First-principles data

Q: What does PBEsol give for HPSr (space group R3m)?
A: The bulk modulus B$_0$ is 41 GPa.

Q: What does PET-OMat-S (machine-learned potential) give for Ag$_5$Zr (space group Cmmm)?
A: The lowest q = 0 optical phonon frequency ν$_{opt}$ (minus sign if imaginary) is 80.32 cm^-1.

Q: What does AM05 give for InGaSTe (space group Pm)?
A: The conduction-band effective mass is 0.24 m_e.

Task: estimate the RS-DDH+SOC result for BiInO$_8$Ta$_2$ (space group P$\bar{1}$) (under biaxial strain of -0.8% in the (001) plane).
Answer: theoretical lowest direct bandgap 4.698 eV

Task: estimate the rVV10 result for NbSeS4 (space group C2/c) (remark: doubtful: the cell and its end members may not have kept one structure).
Answer: excess enthalpy over a mechanical mixture of C2 SeS$_2$ and C2 NbS$_2$ 101.7 meV atom⁻¹

Q: What does PBEsol give for FH$_2$K$_3$ (space group Immm)?
A: The hole conductivity effective mass (directional harmonic mean) is 1.683 m_e, the G$_H$ is 13.21 GPa, the Hill Young's modulus E$_H$ is 32.28 GPa, the Poisson's ratio (Voigt–Reuss–Hill average) is 0.222 and the longitudinal sound velocity v$_l$ (polycrystalline) is 4.458 km/s.

Task: estimate the MS-B86bl result for As$_2$BaHgSr (space group Cmc2$_1$).
Answer: ΔH$_f$ -1.0 eV atom⁻¹

Q: What does r²SCAN+D4 give for F$_4$MgRbTl (space group I4mm)?
A: The lowest q = 0 optical phonon frequency ν$_{opt}$ (minus sign if imaginary) is 54.52 cm^-1, the direction-averaged optical dielectric constant is 2.639, the orientationally averaged refractive index in the long-wavelength limit is 1.624 and the Δn (n$_e$ − n$_o$) is -0.054.

Task: estimate the vdW-DF2 result for chalcopyrite zinc tin arsenide (space group I$\bar{4}$2d) (uniaxial [001] strain of -1.6%) (remark: doubtful: differences from other cells or methods may come from unequal k-meshes, smearings or other settings).
Answer: lowest q = 0 optical phonon frequency ν$_{opt}$ (minus sign if imaginary) 53.51 cm^-1

Task: estimate the r2SCAN result for LiK2BiF6 (space group R-3).
Answer: ε(0) 12

Q: What does r²SCAN+SOC give for MoNb$_3$Ru$_4$ (space group P4/mmm) (fixed Nb$_3$W$_4$Mo cell)?
A: The density of states N(E) averaged over approximately E$_F$ ± 0.2 eV is 1.515 states/eV per atom.

Measurements on ZnSe0.5Te0.5 (alloy, F-43m) find a band gap of 2.12 eV.
Task: estimate the HSE06 result for ordered ZnSe$_{0.5}$Te$_{0.5}$ (space group P4/mmm).
Answer: theoretical bandgap energy 0.0 eV

Q: What does r2SCAN give for ordered In$_{0.25}$Ga$_{0.75}$P$_{0.25}$As$_{0.75}$ (space group R3m) (uniaxial [1$\bar{1}$00] strain of +1%)?
A: The theoretical lowest direct bandgap is 0.414 eV.

In the lab, unstrained NO2SrTa (I4/mcm) shows an optical gap of 2.1 eV (powder, diffuse reflectance onset).
Q: What does MS0 give for NO$_2$SrTa (space group P4mm) (fixed BaTaNO$_2$ cell)?
A: The theoretical bandgap energy is 2.0 eV.

Q: What does HSE06 give for ordered AgBTe$_{0.5}$SSe$_{0.5}$ (space group C2)?
A: The average volume per atom is 19 Å³ per atom.

Task: estimate the PBEsol result for BaLi$_2$O$_4$Ti (space group I$\bar{4}$2m).
Answer: average volume per atom 13 Å³ per atom

Q: What does r2SCAN give for Be$_4$O$_3$S (space group Amm2) (under biaxial strain of +1% in the (001) plane)?
A: The unit-cell parameter a is 2.924 Å, the lattice constant b is 6.752 Å, the c is 7.308 Å, the ρ$_{calc}$ is 2.672 g/cm³, the mean NN distance is 1.697 Å and the shortest Be–X distance (X in the first shell) is 1.598 Å.

When H2 (solid, P63/mmc) at ambient pressure is measured, the band gap is 15.0 eV (solid molecular hydrogen).
Task: estimate the SCAN+rVV10 result for H (space group Pa-3) (at 1 GPa).
Answer: theoretical lowest direct bandgap 10.27 eV

Q: What does r2SCAN give for Co$_2$IrLa (space group R$\bar{3}$m) (fixed LaFeCo$_2$ cell)?
A: The net magnetization is 0.8 μ_B/atom.

Q: What does HSE06@PBE give for B$_2$NP (space group P$\bar{4}$m2) (under biaxial strain of +2.4% in the (001) plane)?
A: The theoretical lowest direct bandgap is 1.305 eV.

Task: estimate the r2SCAN result for Co$_2$PdSi$_2$ (space group P4/mbm).
Answer: ρ$_{ph}$(300 K) in the ab plane 22.72 micro-ohm cm, c-axis resistivity due to electron-phonon scattering at room temperature 12.09 micro-ohm cm, total EPC strength λ 0.276 and average distance an electron travels between collisions at room temperature 7.627 nm

Task: estimate the PET-OMat-S (machine-learned potential) result for KNa$_2$PS$_4$ (space group I$\bar{4}$2m).
Answer: lowest q = 0 optical phonon frequency ν$_{opt}$ (minus sign if imaginary) 71.27 cm^-1

Q: What does HSE06 give for Pb$_3$SSe$_2$SnTe (space group Pmm2)?
A: The theoretical bandgap energy is 0.7 eV.

Q: What does PET-OMAD-S (machine-learned potential) give for ScNi5 (space group F-43m) (+1.6% biaxial strain in the (111) plane, other dimensions held)?
A: The E(ε) − E(0) is 7.558 meV atom⁻¹ and the average in-plane normal stress (+ tensile, − compressive) is 6.090 GPa.

Task: estimate the r2SCAN result for AlIrMgRu (space group F$\bar{4}$3m).
Answer: average volume per atom 14 Å³ per atom

Task: estimate the MACE-MPA-0+D3(BJ) (machine-learned potential) result for InNb$_2$S$_8$Sc (space group P2).
Answer: G$_H$ 32.81 GPa, Hill Young's modulus E$_H$ 85.38 GPa, maximum zone-centre phonon frequency ω$_{max}$ of the modelled cell 368.9 cm^-1, Poisson's ratio (Voigt–Reuss–Hill average) 0.301, longitudinal sound velocity v$_l$ (polycrystalline) 5.306 km/s and polycrystalline transverse sound velocity 2.831 km/s

Q: What does r2SCAN give for Pd$_6$WZn (space group P4/mmm)?
A: The density of states N(E) averaged over approximately E$_F$ ± 0.2 eV is 0.329 states/eV per atom.

Q: What does PET-MAD-S 1.6 (machine-learned potential) give for InAl3PSb3 (space group R3m) (remark: without LO-TO splitting)?
A: The ω$_{max}$(Γ) is 413 cm^-1.

Task: estimate the PBEsol result for CaF2-type platinum dialuminide.
Answer: density of states N(E) averaged over approximately E$_F$ ± 0.2 eV 0.394 states/eV per atom and average v$_F$ 9.939 10⁵ m/s

Q: What does SevenNet-0 (machine-learned potential) give for Al$_5$As$_4$In$_2$P$_3$ (space group R3m)?
A: The C44 is 20.60 GPa, the Poisson's ratio (Voigt–Reuss–Hill average) is 0.316, the H$_V$ (empirical estimate) is 4.093 GPa, the longitudinal sound velocity v$_l$ (polycrystalline) is 5.178 km/s, the polycrystalline transverse sound velocity is 2.684 km/s and the Debye temperature from elastic constants is 310.7 K.

Q: What does r2SCAN give for CaO3 (space group Aea2) (+1% biaxial strain in the (001) plane)?
A: The average volume per atom is 12 Å³ per atom.

Q: What does r²SCAN+SOC give for NiO$_2$Pd (space group R$\bar{3}$m)?
A: The density of states N(E) averaged over approximately E$_F$ ± 0.2 eV is 0.586 states/eV per atom and the average v$_F$ is 3.070 10⁵ m/s.